Calculated properties

[r2SCAN+SOC] Al2AuTi3(1 1 0) surface (P4/mmm, #123), 4.0 Å thick: D(E) averaged from about 0.2 eV below to about 0.2 eV above EF = 1.626 states/eV per atom
[rVV10] HfS8Ti2Zr (P-1, #2): bulk elastic modulus = 41 GPa
[GGA-PBEsol] AgIn2Pd2Sc (I4mm, #107): V/N = 17.9 A^3/atom
[GGA-PBEsol] cubic strontium titanate (Pm-3m, #221), Mo_Ti, 1 out of 8 (remark: doubtful: the moment doesn't fit the electron count, so bands are partly filled on this k-mesh): total spin moment per cell = 1.333 μ_B, maximum spin magnetic moment on a single atom = 0.467 μ_B
[optB88-vdW] HMg2N (Fd-3m, #227) (remark: doubtful): harmonic average of the effective mass of holes over crystal directions = 1.113 m0
[LDA] FeGaZr4 (P4/mcc, #124), neutral C_i, 24-atom supercell, elemental reference states (remark: doubtful: it includes the strain energy of another functional's geometry): formation energy = -0.36 eV
[HSEsol] Ge2Si13Yb9 (P1, #1), closely spaced dopants: D(E) averaged from about 0.4 eV below to about 0.4 eV above EF = 0.376 states/eV per atom
[HSEsol] NbPRu(0 0 1) surface (Pnma, #62), 3.6 Å thick: workfunction = 4.16 eV
[PBEsol+DMFT] CFeMgNi2 (P4/mmm, #123): calculated band gap = 0.00 eV
[HSE] β-cobalt sulfate (remark: not the ground state): calculated maximum gap around the Fermi energy = 4.807 eV, calculated electronic gap between occupied and empty levels = 4.807 eV, maximum spin magnetic moment on a single atom = 2.699 μ_B; vs observed: ordered moment 3.8 μB (β, for Co, 4.2 K)
[GGA-PBEsol] Cl6LiTiTl2 (R-3, #148), neutral V_Li, calculated in a cell of 40 atoms: DOS spin polarization near EF = 86.48 %, total spin moment per cell = 3 μ_B, maximum spin magnetic moment on a single atom = 0.654 μ_B
[r²SCAN] CoGePt (P3m1, #156) (remark: doubtful: it relaxed to a cell whose proportions differ from the given one's by over 8%): enthalpy of formation = -0.13 eV per atom
[GGA-PBEsol] MnFe3Si4 (R3): D(E) averaged from about 0.4 eV below to about 0.4 eV above EF = 0.861 states/eV per atom, DOS spin polarization near EF = -7.86 %, maximum spin magnetic moment on a single atom = 0.495 μ_B
[GGA-PBEsol] Cl6HgInTl (P312, #149): mean clamped-ion dielectric constant = 3.700, direction-averaged n(0) = 1.924
[r2SCAN+D3(BJ)-ATM] AlAsGa2Se3 (Cm, #8): calculated maximum gap around the Fermi energy = 0.871 eV, calculated electronic gap between occupied and empty levels = 0.871 eV
[r²SCAN] CoFeSn2Zr2 (P4212, #90) (remark: doubtful: it includes the strain energy of another functional's geometry): enthalpy of formation = -0.29 eV per atom
[optB86b-vdW] AgBaGaGe2(1 0 0) surface (I-4m2, #119), 9.2 Å thick: calculated band gap = 0.00 eV
[GGA-PBEsol] iron monosilicide (Pm-3m, #221), substitutional vanadium on the silicon site, 1 out of 16 (remark: doubtful: the average over energy may be far from the value at the Fermi level itself, and can even change the other way): D(E) averaged from about 0.4 eV below to about 0.4 eV above EF = 0.687 states/eV per atom
[r²SCAN] PtTe4Y5(1 1 0) surface (I4/mmm, #139), 8.9 Å thick: calculated band gap = 0.00 eV
[N12] hafnium germanate (I41/a, #88): calculated maximum gap around the Fermi energy = 4.352 eV, calculated electronic gap between occupied and empty levels = 4.352 eV
[HSE] In2MgSr2 (P4/mbm, #127), Sn_In, 1 out of 12: D(E) averaged from about 0.4 eV below to about 0.4 eV above EF = 0.627 states/eV per atom
[LDA] CuHgSeBr (Pmma), Ag substituting for Hg (site 2 of 2), 1 in 8: calculated maximum gap around the Fermi energy = 0.351 eV, calculated electronic gap between occupied and empty levels = 0.000 eV
[PBEsol+DMFT] zinc orthotitanate (P4322, #95), Mn_Zn (4-fold site), 1 out of 8: largest paramagnetic-state d-shell local moment at long times = 4.802 μ_B, maximum instantaneous local moment of a d shell = 4.823 μ_B
[r²SCAN] FeAl3Si2 (Pbcn), Sb substituting for Si, 1 in 8: D(E) averaged from about 0.4 eV below to about 0.4 eV above EF = 0.233 states/eV per atom